Simulation summary

| Crystal | Space group | System | Functional | Bader charge on Co for defect charge state q = +2 [e] | Bader charge on Co for defect charge state q = +1 [e] | Bader charge on Co for defect charge state q = 0 [e] |
|---|---|---|---|---|---|---|
| MgO2Zn | Pmc21 | Co_Mg defect, atomically ordered alloy | DFT (r2SCAN) | 1.73 | 1.59 | 1.27 |